Calculated properties

We ran DFT (r2SCAN) on Au3Sn2Si3P6 (space group I-43m) and found that its bulk elastic modulus is 92 GPa. When tantalum oxytrifluoride (TaOF3) (space group I4/m) is calculated with r2SCAN+rVV10, the bulk elastic modulus is 48 GPa. We ran DFT (r2SCAN) on Ba2TiMoO6 (space group Fm-3m) and found that its bulk elastic modulus is 183 GPa. We ran DFT (r2SCAN) on TaV2C3 (space group P-3m1) and found that its bulk elastic modulus is 297 GPa. When copper(II) telluride (CuTe) (space group P4/nmm) is calculated with r2SCAN+rVV10, the bulk elastic modulus is 34 GPa. We ran DFT (r2SCAN) on Ti2TlC (space group P63/mmc) and found that its bulk elastic modulus is 135 GPa. We ran DFT (r2SCAN) on Nd2BiHfO4 (space group P4/mmm) and found that its bulk elastic modulus is 106 GPa. When Sr3AgCu2O6 (space group Cmcm) is calculated with r2SCAN+U, the bulk elastic modulus is 96 GPa. We ran DFT (r2SCAN) on Ca3IrO6 (space group R-3) and found that its bulk elastic modulus is 115 GPa. We ran DFT (r2SCAN) on La9ScAl4S21 (space group R3) and found that its bulk elastic modulus is 60 GPa. When Sc2SbTe (space group P63/mmc) is calculated with r2SCAN+rVV10, the bulk elastic modulus is 72 GPa. We ran r2SCAN+U on MgCo2(AsO4)2 (space group C2/m) and found that its bulk elastic modulus is 147 GPa. When Ba2ZnNpO6 (space group Fm-3m) is calculated with r2SCAN+U, the bulk elastic modulus is 124 GPa. We ran DFT (r2SCAN) on Mg5Re2H12 (space group R-3m) and found that its bulk elastic modulus is 67 GPa. We ran DFT (r2SCAN) on Ag2CdGeTe4 (space group I-4) and found that its bulk elastic modulus is 43 GPa. We ran DFT (r2SCAN) on NbMo2Al (space group P42/mmc) and found that its bulk elastic modulus is 212 GPa. When VReN4H4 (space group Pmma) is calculated with r2SCAN+rVV10, the bulk elastic modulus is 87 GPa. We ran DFT (r2SCAN) on Li2SiN4S (space group I-4) and found that its bulk elastic modulus is 137 GPa. When TaMo2 (space group Cmcm) is calculated with DFT (r2SCAN), the bulk elastic modulus is 252 GPa. We ran r2SCAN+rVV10 on CrVO2(OH)2 (space group C2/m) and found that its bulk elastic modulus is 128 GPa. We ran DFT (r2SCAN) on Ir2Pt6BeSi3 (space group Cmmm) and found that its bulk elastic modulus is 241 GPa. When NiPd3O6 (space group Pbam) is calculated with r2SCAN+U, the bulk elastic modulus is 204 GPa. We ran DFT (r2SCAN) on HfZrCu2 (space group P4mm) and found that its bulk elastic modulus is 129 GPa. We ran r2SCAN+rVV10 on NbTe3 (space group Cmcm) and found that its bulk elastic modulus is 43 GPa. We ran r2SCAN+U on Ag2CuO4 (space group Pc) and found that its bulk elastic modulus is 85 GPa. When NdNiGe3 (space group Cmmm) is calculated with DFT (r2SCAN), the bulk elastic modulus is 103 GPa. We ran DFT (r2SCAN) on BaSnS3 (space group Pnma) and found that its bulk elastic modulus is 52 GPa. We ran DFT (r2SCAN) on Hf4CN3 (space group R-3m) and found that its bulk elastic modulus is 271 GPa. When GeSeS (space group I212121) is calculated with DFT (r2SCAN), the bulk elastic modulus is 22 GPa. We ran DFT (r2SCAN) on Fr2Si4O9 (space group P-1) and found that its bulk elastic modulus is 26 GPa. When Zr5Ir3B (space group P63/mcm) is calculated with DFT (PBEsol), the bulk elastic modulus is 179 GPa. When ThIr3B (space group Pm-3m) is calculated with DFT (r2SCAN), the bulk elastic modulus is 237 GPa.